* RuIr [P-3m1], -2% biaxial strain in the (0001) plane: SCAN calculated band gap 0.00 eV
* KNaSr2Cl6 [R3], -0.8% biaxial strain in the (10-10) plane: OFR2 calculated band gap 5.38 eV
* Li7Au2 [P-31m]: hybrid DFT (HSE06) calculated band gap 0.00 eV
* Pb4SnSe3Te2 [I4mm], +2% biaxial strain in the (001) plane: TASK calculated band gap 1.19 eV
* Er3GaO [Pm-3m]: hybrid DFT (HSE06) calculated band gap 0.00 eV
* AgGa2S3Br [Cm], on the lattice of AgGa2S3I: DD-r²SCANH calculated band gap 2.88 eV
* Ti4InP3 [P63/mmc]: hybrid DFT (HSE06) calculated band gap 0.00 eV
* NbSn2 [Fddd], at 2 GPa: DFT-LDA calculated band gap 0.00 eV; vs observed: NbSn2 (Fddd) at ambient pressure: band gap = 0 eV (a metal, no gap)
* BaRuPF [P4/nmm], +2% uniaxial strain along [100]: HSEsol calculated band gap 0.00 eV
* Cs2N3Cl [P4/mbm]: DFT (PBEsol) calculated band gap 3.97 eV
* cyclododecasulfur (sulphur), +3% biaxial strain in the (001) plane, other dimensions held: evGW0@r²SCAN calculated band gap 4.08 eV; vs observed: unstrained S (orthorhombic, Fddd): band gap = 2.6 eV
* Sr3In2Ge4 [C2/m]: DFT (PBEsol) calculated band gap 0.00 eV